{"compound": "Ta4NbV3C4", "space_group": "Pm", "method": "r²SCAN+rVV10", "remark": "doubtful: it includes the strain energy of another functional's geometry", "energy of formation [eV per atom]": -0.6}
{"compound": "LaIr3Si2", "space_group": "P6/mmm", "system": "at 5 GPa", "method": "rev-vdW-DF2", "density of states within about 0.2 eV of the Fermi level [states/eV per atom]": 0.235}
{"compound": "GaB3N2As2", "space_group": "Pmm2", "method": "r2SCAN", "mean electron mass [electron masses]": 0.43}
{"compound": "B4AlNP4", "space_group": "R3m", "method": "PBEsol", "volume [Å³ per atom]": 12}
{"compound": "Mg3GaAlO6", "space_group": "R3m", "system": "+1.5% uniaxial strain parallel to [0001]", "method": "PBE0", "calculated smallest direct gap [eV]": 5.542}
{"compound": "LiFeN", "space_group": "P6_3mc", "system": "-0.75% uniaxial strain parallel to [0001]", "method": "MACE-MPA-0 (machine-learned potential)", "remark": "doubtful: it relaxed to a cell whose proportions differ from the given one's by over 8%; without LO-TO splitting", "top optical phonon [cm⁻¹]": 438}
{"compound": "BaSrTi2O6", "space_group": "Fm-3m", "method": "r2SCAN", "calculated band gap [eV]": 2.2, "observed": "Ba0.5Sr0.5TiO3 (alloy, Pm-3m): optical gap 3.2 eV (film, spin-coated at 8000 rpm on Si(100), annealed 850 C, reflectance Tauc plot)"}
{"compound": "HfV2O6", "space_group": "P-3m1", "method": "MACE-MPA-0 (machine-learned potential)", "volume [Å³ per atom]": 10}
{"compound": "Er3V2C6", "space_group": "P6_3/m", "method": "PBE", "lattice constant a [Å]": 8.303, "lattice constant c [Å]": 4.892}
{"compound": "ordered In0.5Al0.5Sb", "space_group": "I-42d", "system": "+2% biaxial strain parallel to (001)", "method": "PET-MAD-S 1.6+D3(BJ) (machine-learned potential)", "energy relative to the unstrained cell [meV/atom]": 4.742, "mean in-plane stress, positive in tension [GPa]": 1.192}
{"compound": "Ta2NbC3", "space_group": "P-6m2", "method": "PET-OMAD-S (machine-learned potential)", "lowest optical phonon at the zone centre (negative if imaginary) [cm⁻¹]": 97.93}
{"compound": "TaNbRu6", "space_group": "P4/mmm", "system": "+1.5% biaxial strain in the (100) plane", "method": "PET-OMat-S (machine-learned potential)", "energy relative to the unstrained cell [meV/atom]": 6.096, "mean in-plane stress, positive in tension [GPa]": 4.304}
{"compound": "VNF", "space_group": "Cmmm", "system": "on the lattice of NbNF", "method": "HSE06", "net moment [μB per atom]": 0.3}
{"compound": "SnPbO2", "space_group": "P4mm", "system": "(001) biaxial strain, ε∥ = -4.5%, ε⊥ = 0", "method": "PBE+D3(BJ)", "calculated band gap [eV]": 0.0}
{"compound": "SnWO5", "space_group": "I4mm", "method": "r2SCAN", "volume [Å³ per atom]": 19}
{"compound": "calcium carbonate (CaCO3)", "space_group": "Pnma", "method": "HSE06@PBE", "calculated smallest direct gap [eV]": 7.008}